LAK on r²SCAN geometries run on InGaZnO4 (amorphous, low density, 5.53 g/cm³), O atom (neighbours Zn at 2.05 Å (which has 4 O), In at 2.06 Å (5 O), In at 2.10 Å (4 O), Zn at 2.16 Å (5 O); 3.43 Å from the defect) at an O vacancy holding one H (charge 0; as H on metal; the missing O was bonded to 2 In and 1 Ga; nearest metals In at 1.9 Å, Ga at 2.0 Å, In at 2.2 Å, Zn at 3.9 Å and Zn at 3.9 Å) (remark: not checked against measurements; a learned potential made the glass; this form is never the stable one in HSE06) finished: ¹⁷O isotropic hfcc = -47.1 MHz, smallest-magnitude principal component of the oxygen-17 hyperfine interaction = -35.7 MHz, ¹⁷O hyperfine principal value (intermediate in magnitude) = -36.2 MHz, ¹⁷O hyperfine principal value (largest in magnitude) = -69.5 MHz